Simulation summary

Crystal; System; Method; Remark; Quadrupole coupling C_Q of ⁶⁷Zn [MHz]
a-InGaZnO4 model prepared by cooling at 270 K/ps; "Zn atom (bonded to 3 O and 1 H; to 4 O without the defect; 1.77 Å from the defect) at an O vacancy holding two H (charge +2; as one H on metal and a hydroxyl; the missing O was bonded to 2 Ga and 1 Zn; nearest metals Ga at 1.8 Å, Zn at 1.9 Å, Ga at 2.4 Å, In at 2.8 Å and Zn at 3.6 Å)"; LAK on r2SCAN geometries; "such values missed their lab check; a learned potential made the glass; includes a lasting rearrangement of the glass"; -25.6